First-principles data

neighbouring pair of S vacancies in one S sublayer of free-standing monolayer 1T-HfS<sub>2</sub> | r²SCAN+rVV10 (remark: depends on the cell's size; not checked against measurements) | formation energy in the 0 charge state from α-S: 8.04 eV | formation energy of the neutral defect under Hf-rich conditions: 2.83 eV | formation energy of the neutral defect under S-rich conditions: 8.04 eV
isolated W adatom on W(110) with 0.25 ML of In substituted into the surface layer | r²SCAN+rVV10 (remark: this method missed its lab check on metal adatoms; the adatom is metastable, as it's lower once it enters or rearranges the surface; the added element's arrangement is assumed) | E<sub>b</sub> of the adatom relative to the free atom (negative = bound): -6.405 eV
B solute at the Σ9 (221)[1-10] STGB in fcc Cu, interstitial, 5.21 solute atoms per nm² | r²SCAN + Landauer transport (remark: this method missed its lab check on pure metals' clean boundaries; may not be converged) | increase in resistance-area product over the clean boundary: 0.063 fΩ m² | area-normalized resistance: 0.312 fΩ m² | average reflection probability R: 26.2 % | Landauer–Büttiker conductance per unit area: 0.8404 ×10¹⁵ S/m²
reaction cyclo[C(CH(CH)(CH2))CCHC(CH3)(O)CCH]* → CH3C(O)CCHC(CCH)CH(CH)CH2* on Ru(10-15) | harmonic transition-state theory on RPBE//rev-vdW-DF2 | log10 k<sub>f</sub>(200 °C) in s⁻¹: 3.7 | log10 k<sub>f</sub>(300 °C) in s⁻¹: 5.5 | log10 k<sub>f</sub>(400 °C) in s⁻¹: 6.8 | decadic logarithm of the backward rate coefficient in s⁻¹ at 300 °C: -2.9
reaction Ti(CH3CH(CH2)CH3)(CH3)Cl2* + H* → Ti(CH3)Cl2* + CH3CH(CH3)CH3* on Al-terminated γ-TiAl(110) | rev-vdW-DF2 (remark: this method puts whole depositions too far uphill) | ΔE<sub>r</sub> (each adsorbed species calculated separately): 0.08 eV
gaseous CoF2 | PBE0-D3(BJ) | μ<sub>D</sub>: 0.00 D | HOMO energy: -8.89 eV | calculated HOMO–LUMO separation: 4.93 eV | ZPVE: 10.2 kJ mol⁻¹ | S°(298 K): 261 J/(mol K)
gas-phase ion-pair formation e⁻ + Si(iPr)F2 → SiF2⁻ + iPr⁺ + e⁻ | ωB97M-V//ωB97X-D3(BJ) (remark: not checked against measurements) | E<sub>th</sub> (thermochemical, 0 K): 8.34 eV
splitting of chemisorbed CH<sub>2</sub>C(CH)N into adsorbed CHC(CH)N and a hydrogen adatom on Si-terminated CoSi<sub>2</sub>(111) | optB88-vdW//rev-vdW-DF2 (remark: the same calculation in rev-vdW-DF2 missed its lab check) | barrier height from the adsorbed reactant to the transition state: 1.17 eV
a shorted capacitor of tetragonal (P4mm) BaTiO3 (001) between Pt(001) electrodes, 17 cation planes thick, ending in TiO2, at -1% biaxial strain, fcc Pt strained to fit the film, abrupt single-domain model, planes counted from the interface that the polarization points away from | r²SCAN+rVV10 (remark: not checked against measurements) | polar cation–anion off-centring along the film normal in cation layer 1: 0.05 Å | polar cation–anion off-centring along the film normal in cation layer 2: 0.13 Å | polar cation–anion off-centring along the film normal in cation layer 3: 0.13 Å | polar cation–anion off-centring along the film normal in cation layer 4: 0.12 Å | polar cation–anion off-centring along the film normal in cation layer 5: 0.14 Å | polar cation–anion off-centring along the film normal in cation layer 6: 0.12 Å
clean TiN(100), reaction RuCp2 → C10H9Ru* + H* (by C-H scission, with the H going to the surface's N; RuCp2 = bis(cyclopentadienyl)ruthenium) at a full inhibitor layer of acetic acid (bound by AcOH → C2H3O2* + ½ H2; 5.6 per nm²), 1.78 nm² cell | optB88-vdW//r²SCAN+rVV10 (remark: not checked against measurements; a product has no bond to the surface, and might desorb) | energy of the adsorbed products relative to the separated reactants: 2.33 eV
amorphous In-Ga-Zn oxide (In:Ga:Zn = 1:1:2), Ga atom (bonded to 4 O; 3.97 Å from the defect) at an O vacancy (charge +2; the missing O was bonded to 2 In and 2 Zn; nearest metals Zn at 1.7 Å, In at 2.6 Å, Ga at 3.0 Å, Zn at 3.1 Å and Zn at 3.2 Å) | r²SCAN (remark: such values missed their lab check; a learned potential made the glass; includes a lasting rearrangement of the glass; the sign means little, as η is near 1) | ⁷¹Ga QCC (C_Q): 10.2 MHz | η<sub>Q</sub>: 0.91
rutile SnO2 (P42/mnm), Fe on Sn's site, charge +1, 3 unpaired electrons, no free-carrier scattering, averaged over directions | HSE06 (partly with r²SCAN force constants) + T-matrix and Boltzmann transport (remark: the same calculation in r2SCAN missed its lab check on dopants that give free carriers; the defect's scattering is probably a little low; leaves out scattering by the defect's spin or reorientation; the change in the bonds probably reaches beyond the atoms calculated) | defect concentration giving Δκ<sub>L</sub>/κ<sub>L</sub>,0 = −10% at room temperature: 4e+19 cm⁻³ | defect concentration giving Δκ<sub>L</sub>/κ<sub>L</sub>,0 = −50% at room temperature: 6.3e+20 cm⁻³
gas-phase reaction Al(dmap)(CH3)2 → Al(CH3N(CH3)CHCH(CH3)O)(CH3) + CH4, dmap: 1-dimethylamino-2-propoxide | ωB97M-V//PBE0-D3(BJ) (remark: not checked against measurements) | molar reaction enthalpy at 298 K: 163.3 kJ mol⁻¹
amorphous oxide of In and Ga in the atomic ratio 3:1, In atom (bonded to 5 O; to 6 O without the defect; 2.29 Å from the defect) at an O vacancy (charge +2; the missing O was bonded to 4 In; nearest metals In at 2.3 Å, In at 2.3 Å, In at 2.5 Å, In at 3.0 Å and In at 3.2 Å) | LAK on r²SCAN geometries (remark: such values missed their lab check, which had only other elements; a learned potential made the glass; includes a lasting rearrangement of the glass) | ¹¹⁵In C_Q: 154 MHz
saddle point for Cl migration into the Ni/Si-terminated (111) surface of NiSi, axes b < a < c, 1.3 Cl atoms/nm², between its most stable site on the surface and that 2.15 to 4.3 Å deep | rev-vdW-DF2 (remark: a whole plane shifted sideways, so it may depend on the slab's size; the saddle leads to a state with a displaced host atom) | distance from the chlorine atom to its nearest nickel neighbor: 2.08 Å
amorphous In-Ga-Zn-O (In:Ga:Zn = 1:1:4), In atom (with a share of the trapped electrons; neighbours O at 2.06, 2.06, 2.12 and 2.23 Å; nearest metal Zn at 2.82 Å; 1.92 Å from the defect) at an O vacancy (charge 0; the missing O was bonded to 1 In and 3 Zn; nearest metals Zn at 1.5 Å, Zn at 1.7 Å, In at 1.9 Å, Zn at 2.5 Å and Zn at 3.6 Å) | r²SCAN ΔSCF (remark: not checked against measurements; a learned potential made the glass) | In 3d XPS binding energy shift vs. the mean over In atoms in the defect-free film: -0.38 eV
SiO2 on diamond(111), O atom (bonded to 1 C at 1.41 Å and 1 Si at 1.61 Å with an angle of 115°; 0.7 Å into the amorphous SiO2 from the interface) in a stack | HSE06 ΔSCF (remark: atoms' shifts narrowly missed their lab check; one small model of the interface) | O 1s chemical shift from the average binding energy in the bulk-like region of the amorphous SiO<sub>2</sub>: -1.39 eV
low-density a-SiO<sub>2</sub>, one Kr atom, at one cell's bottleneck, in a ring of 8 Si and 8 O atoms, centred 2.36 Å from the nearest atom of the undisturbed glass, closest contact Kr to O 2.78 Å | transition-state theory on r²SCAN+rVV10 (remark: not checked against measurements; the glass is a bond-switching model; may hold only below about 10^5 Pa; uncertain by an order of magnitude or more; a real film may be far more permeable) | decadic logarithm of the gas permeability coefficient in mol·m⁻¹·s⁻¹·Pa⁻¹ for that cell at infinite dilution and 25 °C: -31.5
Hf(OiPr)4 adsorbed on hydroxylated monoclinic HfO2(-111), with 2.3 terminal OH and 2.3 bridging OH per nm², coverage 0.57 per nm², intact | ωB97M-V//r²SCAN+rVV10 (remark: not checked against measurements; counts from the monomer, though the vapour can be largely dimers) | energy of adsorption, negative when adsorption is favorable: -4.49 eV
amorphous InGaZnO4 of low density (5.53 g/cm³), O atom (bonded to 1 In and 2 Ga; 3.17 Å from the defect) at interstitial H (charge +1; as a hydroxyl; nearest metals Zn at 2.5 Å, Zn at 2.5 Å, In at 2.8 Å, Zn at 3.4 Å and In at 3.5 Å) | LAK on r²SCAN geometries (remark: such values missed their lab check; a learned potential made the glass) | C_Q(¹⁷O): 3.01 MHz
H_i in the interfacial region of SiO<sub>2</sub> on Si(111), 0.1 Å into the amorphous SiO2 from interface 2, bonded to 2 Si at charge +1, bonded to 1 Si at charge -1 | HSE (remark: one site in one model) | integrated spin density in charge state 0: 1 μB | nearest-neighbor distance of the H atom, to Si, charge state 0: 1.497 Å | IAO charge on the hydrogen atom (q = 0): -0.12 e | largest atomic Hirshfeld spin population, on Si, charge state 0: 0.43 μB
e + Ru(C<sub>6</sub>H<sub>6</sub>) → C<sub>6</sub>H<sub>6</sub>+ + Ru- + e (ion-pair production, gas phase) | ωB97M-V//ωB97X-D3(BJ) (remark: not checked against measurements; an atom's spin-orbit lowering may be too small) | E<sub>th</sub> (thermochemical, 0 K): 10.04 eV
pristine Mo(110) compared with an amorphous Si<sub>3</sub>N<sub>4</sub> surface carrying 4.3 NH<sub>2</sub> and 4.3 NH groups per nm², initial uptake of dicarbonyl(methylcyclopentadienyl)(nitrosyl)molybdenum after the inhibitor acetic acid (100 Pa; a layer with a one-molecule gap in each cell wherever it stays), precursor at 10 Pa | transition-state theory on rev-vdW-DF2//r²SCAN+rVV10 (no better than guessing on published processes) (remark: this method missed its lab check on sticking probabilities; first steps on ideal surfaces, not a film's selectivity; one patch of a glass that a learned potential made; the slab has a lower form; this approach missed its lab check on selectivity) | log10 uptake rate on Mo(110) minus log10 uptake rate on Si<sub>3</sub>N<sub>4</sub> at 150 °C: 16.9
gaseous AgO, name: silver monoxide | ωB97M-V without VV10//ωB97X-D3(BJ) | magnitude of the dipole moment: 5.47 D
SiF<sub>4</sub>(ads) on Si-precovered Mo(321) with an Si areal density of 16.2 × 10^14 cm⁻², 1.11 nm² cell | rev-vdW-DF2 | net Bader charge of the adsorbate: -0.06 e | work-function difference between the surface with and without the adsorbate: 0.00 eV | top harmonic vibrational frequency of the adsorbed species: 983 cm-1
wurtzite ZnO (P63mc), As on O's site, neutral, 1 unpaired electron, 1e20 defects/cm³ | HSE06 (partly with r²SCAN force constants) + T-matrix and Boltzmann transport (remark: the same calculation in r2SCAN missed its lab check; leaves out scattering by the defect's spin or reorientation) | mean inverse phonon lifetime at 1.5 THz from defect-induced force-constant changes alone: 42 ns⁻¹ | mean inverse phonon lifetime at 2 THz from defect-induced force-constant changes alone: 130 ns⁻¹ | mean inverse phonon lifetime at 3 THz from defect-induced force-constant changes alone: 82 ns⁻¹ | mean inverse phonon lifetime at 4 THz from defect-induced force-constant changes alone: 73 ns⁻¹
SrTiO<sub>3</sub> (perovskite, 8 f.u.) with Sc-for-Ti substitution (×2) and O vacancy (×1), lowest arrangement found, stress-free, space group Pm, pseudocubic axes a ≤ b ≤ c, single domain at 0 K and fixed strain | DFT-LDA (remark: the same calculation in r2SCAN+rVV10 missed its lab check; a very soft mode makes the permittivity uncertain along one axis; the cell is polar, so this may be a frozen ferroelectric's response; its symmetry isn't settled; omits the quantum motion that keeps real SrTiO3 non-polar) | smallest principal static dielectric constant ε<sub>s</sub>,min: 60.4 | intermediate principal static dielectric constant: 162 | largest eigenvalue of the static dielectric tensor: 610
pair of neutral Al and I atoms in vacuum, lowest electronic state found, positive if the I end is positive | scalar-relativistic r²SCAN | permanent dipole moment (PDM) at R = 1.2 Å: 3.79 D | permanent dipole moment (PDM) at R = 1.3 Å: 3.57 D | permanent dipole moment (PDM) at R = 1.4 Å: 3.41 D | permanent dipole moment (PDM) at R = 1.5 Å: 3.26 D | permanent dipole moment (PDM) at R = 1.6 Å: 3.10 D | permanent dipole moment (PDM) at R = 1.8 Å: 2.58 D
splitting of chemisorbed C<sub>2</sub>H<sub>4</sub> into adsorbed CH<sub>2</sub>CH and a hydrogen adatom on Al-terminated RuAl(100) | r²SCAN+rVV10//rev-vdW-DF2 (remark: not checked against measurements) | ΔE<sub>r</sub> (each adsorbed species calculated separately): 0.63 eV
gas-phase reaction Bi(vinyl)Cl2 → BiCl2 + vinyl | a collision-limit estimate on ωB97M(2)//PBE0-D3(BJ) (remark: not checked against measurements) | log10 of an upper bound on the high-pressure rate constant in s⁻¹ at 200 °C: -7.9 | log10 of an upper bound on the high-pressure rate constant in s⁻¹ at 300 °C: -3.3 | log10 of an upper bound on the high-pressure rate constant in s⁻¹ at 400 °C: 0.0
(Al, Nb) co-doped monoclinic Hf<sub>0.5</sub>Zr<sub>0.5</sub>O<sub>2</sub> (P21/c) with 12.5% Al and 12.5% Nb on the cation sites, stress-free, one quasi-random Hf12Zr12Al4Nb4O64 cell | r²SCAN+rVV10 | mean Bader net atomic charge on aluminum: 2.60 e | mean Bader net atomic charge on hafnium: 2.72 e | mean Bader net atomic charge on zirconium: 2.68 e | mean Bader net atomic charge on niobium: 2.87 e | mean Bader net atomic charge on oxygen: -1.35 e
[SnF<sub>3</sub>(OH)(H<sub>2</sub>O)<sub>2</sub>](aq), octahedral, singlet | B3LYP-D4/C-PCM with 12 explicit outer waters | d<sub>avg</sub>(Sn–F): 2.009 Å | Sn–O(H) bond length (avg.): 2.010 Å | mean Sn–O(aqua) distance: 2.124 Å | number of solute–H···OH₂ hydrogen bonds to the outer waters: 4 | hydrogen-bond number N<sub>HB</sub> (donor: outer waters, acceptor: solute): 4